At the rVV10 level, C4H4N8 in P21/c shows an E_form of 0.33 eV atom⁻¹.
At the DFT-r2SCAN level, Al5As4Sb in R-3m shows an E_form of -0.21 eV atom⁻¹.